According to LDA, a neutral Sc interstitial in Sc2BiSbTe6 (Cm) (30-atom cell, from the pure elements) (remark: doubtful: it includes the strain energy of another functional's geometry) has a ΔE$_f$ of -1.72 eV. At the HSE level, orthorhombic Br$_3$KPb (Cmcm, #63) shows a calculated bandgap energy of 3.68 eV. According to r²SCAN, the (100) face of tetragonal Cu$_2$NiRh (I$\bar{4}$m2, #119) (film thickness 7.3 Å) has an electronic DOS in a window of about ±0.2 eV centered on the Fermi energy of 0.834 states/eV per atom, a spin polarization around the Fermi energy of -48.07 % and a largest atomic spin magnetic moment of 0.931 μB. According to GGA-PBEsol, Ge substituting for Al in Ta2Co2Al (P4/mbm) (1 in 6) has an electronic DOS in a window of about ±0.4 eV centered on the Fermi energy of 0.600 states/eV per atom. At the PBEsol+DMFT level, $\mathrm{Bi_{Mn}}$ in NaCl-type MnN (sublattice concentration 1/16) (remark: not the ground state) shows a max. long-lived d moment (PM state) of 3.926 μB and a largest instantaneous d-shell moment m$_{inst}$ of 4.074 μB. According to r2SCAN+rVV10, the (100) face of orthorhombic CoSi (Pnma, #62) (film thickness 5.3 Å) has a vacuum work function of 4.98 eV. In experiments on CoSi (P213), the work function is 4.87 eV (polycrystal). According to GGA-PBEsol, $\mathrm{Sn_{Al}}$ (site 3 of 3) in rhombohedral Al$_3$As$_5$In$_3$P (R3, #146) (sublattice concentration 1/6) (remark: doubtful) has a total magnetization of the cell of 0.258 μB and a largest atomic spin magnetic moment of 0.039 μB. At the HSE level, the (10$\bar{1}$0) face of hexagonal Al$_3$Hf$_3$Ir$_2$Rh (P$\bar{6}$2m, #189) (film thickness 12.4 Å) shows a vacuum work function of 4.24 eV. According to r²SCAN, orthorhombic MoNb$_2$W$_5$ (Immm, #71) has an avg. distance from W to its 8 NNs of 2.764 Å. According to GGA-PBEsol, neutral $\mathrm{V_{Ti}}$ in cubic AuFe$_4$Ti (F$\bar{4}$3m, #216) (24 atoms per supercell) (remark: doubtful) has an average outward displacement of the defect's nearest neighbors of -0.009 Å and a largest host-atom relaxation distance of 0.042 Å. According to r²SCAN, Pd2AgAuZn (Cmcm) has an electronic DOS in a window of about ±0.4 eV centered on the Fermi energy of 0.248 states/eV per atom, a G$_H$ of 46.08 GPa, a polycrystalline Young's modulus (Hill) of 125.2 GPa, a mixing enthalpy with respect to I4/mmm Pd$_2$Au$_2$Zn and I4/mmm Pd$_2$Ag$_2$Zn of -21.31 meV per atom, a ν$_{VRH}$ of 0.358 and a longitudinal sound speed in the polycrystalline material of 4.080 km s⁻¹. According to BLYP, neutral $\mathrm{H_{i}}$ in monoclinic Ba$_2$GePt$_6$Sn (C2/m, #12) (30 atoms per supercell, pure elements as reference) (remark: doubtful: it includes the strain energy of another functional's geometry) has a ΔE$_f$ of 0.22 eV. At the r2SCAN+SOC level, neutral $\mathrm{Pd_{In}}$ in tetragonal In$_2$Pd$_9$Y (P4/mmm, #123) (24 atoms per supercell) shows an electronic DOS in a window of about ±0.4 eV centered on the Fermi energy of 0.782 states/eV per atom. At the r2SCAN+rVV10 level, the (100) surface of SrPdAuAs2 (P4/nmm) (6.7 Å film) shows a surface energy σ of 0.96 J/m². At the GGA-PBEsol level, the (010) face of monoclinic Co$_3$Ge$_3$PdSi (Cm, #8) (film thickness 8.9 Å) shows a calculated bandgap energy of 0.00 eV. At the GGA-PBEsol level, the (10$\bar{1}$1) face of hcp Al (P6$_3$/mmc, #194) (film thickness 19.6 Å) shows a surface energy σ of 1.00 J/m². Experimentally, Al (Fm-3m) has a mean surface energy of 1.08 J/m² (at the melting point). According to r²SCAN, a neutral S vacancy (site 1 of 2) in Y8C3NS4 (R-3m) (32-atom cell) has an average outward displacement of the defect's nearest neighbors of -0.003 Å and a largest host-atom relaxation distance of 0.037 Å. At the r2SCAN+SOC level, the (010) surface of Hf3Rh2CuGaAl2 (Amm2) (18.5 Å film) shows a vacuum work function of 4.14 eV. According to SCAN+rVV10, the (110) surface of CsK2Sb (Fm-3m) (12.1 Å film) has an electron affinity of 1.98 eV. Experiment gives CsK2Sb (cubic, Fm-3m) an electron affinity of 1.1 eV (p-type). At the HLE17 level, the (100) face of monoclinic Ag$_2$B$_2$SSe$_3$ (C2, #5) (film thickness 13.5 Å) shows a calculated bandgap energy of 2.23 eV. At the r²SCAN level, $\mathrm{O_{N}}$ (site 2 of 2) in CoSb2-type IrN$_2$ (sublattice concentration 1/24) shows a substitution energy of -0.52 eV. According to r²SCAN, the (010) face of monoclinic Ba$_3$IrO$_6$ (C2/m, #12) (film thickness 6.0 Å) (remark: not the ground state) has a ⟨d$_{NN}$⟩ of 2.116 Å, a film thickness t from the outermost nuclear positions of 4.738 Å and a shortest interatomic distance of 1.859 Å. At the MACE-MPA-0 (machine-learned potential) level, neutral $\mathrm{Te_{S}}$ (site 3 of 6) in trigonal MgS$_3$TeZn$_3$ (P3m1, #156) (48 atoms per supercell, pure elements as reference) shows a ΔE$_f$ of 0.76 eV. At the r²SCAN level, the (001) face of orthorhombic NSc$_2$Zn (Cmcm, #63) (film thickness 4.4 Å) shows a surface energy σ of 1.42 J/m².